DFT results

When an ordered monolayer of the silanetriol C11H27NO3Si (O-H* + R-Si(OH)3 → O-Si(OH)2R* + H2O, R = 11-aminoundecyl) on silanol-terminated alpha-quartz SiO<sub>2</sub>(0001) (9.7 OH nm⁻², all geminal) (coverage 4.87 molecules nm⁻², 1 per surface cell) is calculated with optB88-vdW on rev-vdW-DF2 geometries (remark: this kind of calculation missed its lab check; such changes were mostly too negative; the silanes aren't cross-linked; includes a rearrangement of the surface), the surface-dipole contribution to the work function change on coating (vacuum-level step, no band bending) is -1.99 eV.
When ferroelectric orthorhombic (Pca2_1) Hf<sub>0.5</sub>Zr<sub>0.5</sub>O<sub>2</sub>(001) sandwiched between RuAl(110) electrodes under short-circuit conditions (8 cation planes thick, ordered alloy, CsCl-type RuAl strained to fit the film, abrupt single-domain model, polarization counted from cubic fluorite, with 1/2 O added and 1/2 H added for each outermost cation at its top interface, at the bottom electrode) is calculated with r2SCAN+rVV10 (remark: this method missed its lab check; includes any change in the interface's bonding), the change in electron Schottky barrier height on polarization reversal (P away from minus toward the electrode) is -0.08 eV and the effective charge-screening length l<sub>eff</sub> is -0.006 Å.